Computed values

1. Y8CoZn2 (C2/m): r2SCAN elastic modulus c44 35.4 GPa, elastic modulus c55 10.4 GPa, elastic modulus c66 37.5 GPa, elastic modulus c15 0.0 GPa, elastic modulus c25 2.9 GPa, elastic modulus c35 -5.5 GPa
2. SrAu2SnGe (P4/nmm, no. 129): r2SCAN absorptive part of the interband relative permittivity at 0.5 eV 58, absorptive part of the interband relative permittivity at 0.75 eV 26, absorptive part of the interband relative permittivity at 1 eV 14, absorptive part of the interband relative permittivity at 1.25 eV 21, absorptive part of the interband relative permittivity at 1.5 eV 15, absorptive part of the interband relative permittivity at 2 eV 11